With rev-vdW-DF2, we obtain for a VCo₃Ga₂(110) slab in No. 123 (7.6 Å thick) a N(E) within ~0.2 eV of EF of 1.013 states/eV per atom.